Computed values

HfI4 adsorbed on amorphous Si2N2O with 1.7 NH2, 3.4 OH and 3.4 NH per nm², coverage 0.85 per nm², intact by r2SCAN+rVV10 (remark: one small patch, and a learned potential made the glass; the surface is metastable, as it has a lower form; a bond of the surface opens) -> shortest interfacial Hf-O bond, adsorbate Hf to substrate O 2.03 Å, shortest hydrogen bond donated by surface N-H groups, H···I distance 2.93 Å, largest change in hafnium-iodine bond length on adsorption 0.154 Å
(311) magnesium aluminate surface (Fd-3m, No. 227), spinel structure, 14.6 Å slab, relaxed in the 1×1 cell, a cut that shares one atomic plane's atoms between the two sides, with O outermost on both sides, on one of the slab's two faces, for the O atom 0.28 Å below the outermost atom by r²SCAN (remark: may depend on the slab's thickness) -> vertical shift from the bulk lattice site (positive towards the vacuum) -0.07 Å, lateral displacement relative to the bulk-terminated position 0.07 Å, QTAIM atomic charge -1.65 e, closest O-Al contact 1.828 Å
substitutional Ti_Si in the a-SiO$_{2}$-based stack between Mo(110) electrodes, O excess 1.8 nm⁻², 2.5 Å from the outermost electrode plane at interface 1, site bonded to 4 O, 8.9×10¹³ cm⁻² by GGA-PBEsol (remark: one site in one model; includes another atom's leaving its site; includes a wider rearrangement of the stack; not checked against measurements) -> formation energy at the electrode's Fermi level (against hcp Ti and Si) -1.81 eV
an isolated pair of neutral C and Tc atoms, lowest electronic state found, positive if the Tc end is positive by scalar-relativistic r2SCAN -> dipole moment at R = 1 Å 2.45 D, dipole moment at R = 1.1 Å 2.63 D, dipole moment at R = 1.2 Å 2.79 D, dipole moment at R = 1.3 Å 1.05 D, dipole moment at R = 1.4 Å 1.63 D
a-InGaZnO$_{4}$ model prepared by cooling at 3 K/ps, O atom (bonded to 1 In, 1 Ga and 2 Zn at 1.80 to 2.23 Å), defect-free quenched configuration #8 by r²SCAN (remark: such values missed their lab check; a learned potential made the glass) -> nuclear quadrupole coupling constant C_Q of ¹⁷O -2.64 MHz, quadrupolar asymmetry parameter η$_{Q}$ 0.74
amorphous HfO2 with 6.7 OH per nm², F atom (bonded to Cl, and to Hf of the surface) of intact adsorbed ClF3, coverage 0.84 per nm² by r2SCAN ΔSCF on r2SCAN+rVV10 geometries (remark: its lab check passed, but had no case like this; one small patch, and a learned potential made the glass; at best metastable, as a reacted form is lower; less sure, as electrons probably drifted into a level that the hole pulls down) -> BE(F 1s) relative to E$_{vac}$ of the surface prior to adsorption (single-line experimental calibration) 689.05 eV
gaseous Si(iPr)Cl3, name: trichloro(isopropyl)silane by binary-encounter-Bethe (BEB) theory on Hartree-Fock orbitals with an ωB97M-V threshold (remark: not checked against measurements) -> total EI cross section (12 eV) 0.153 Å², total EI cross section (15 eV) 1.57 Å², total EI cross section (20 eV) 6.04 Å², total EI cross section (30 eV) 12.6 Å², total EI cross section (50 eV) 18.0 Å², total EI cross section (70 eV) 19.1 Å²
gas-phase ion-pair formation e⁻ + PtMe3(OH) → PtMe2(OH)⁻ + CH3⁺ + e⁻ by CCSD(T)//ωB97X-D3(BJ) (remark: not checked against measurements) -> thermodynamic energy threshold E$_{thr}$ at 0 K 9.60 eV